First-principles data

r2SCAN+rVV10 gives a C atom (bonded to 3 H and Si; one of 3 alike) of intact adsorbed SiMe3(OMe) on pristine RuAl (110) facet (θ = 1.00 nm⁻²) (remark: at best metastable, as a reacted form is lower) a bond length C-H of 1.09 Å, a bond length C-Si of 1.87 Å and a height above the adsorbate-free surface's top heavy atom of 5.1 Å.